Crystal	Symmetry	Case	Method	Result
Y-Ga compound YGa<sub>3</sub>	Pm-3m	-	PBEsol	frequency of the lowest Γ-point optical mode (negative values denote imaginary frequencies) 90.67 1/cm
CuGeF<sub>6</sub>	P-1	-	r2SCAN	mean atomic volume 11.6 Å^3/atom
CsK2Cr3Te6	C2/m	spins alternating (100) planes	r2SCAN	mean atomic volume 30.9 Å^3/atom
W3Ag2Ni	P4/mmm	on the lattice of W3Ir2Ni	r2SCAN	avg. NN distance r<sub>NN</sub> 2.640 Å; average distance from the Ag site to its 12 nearest neighbors 2.788 Å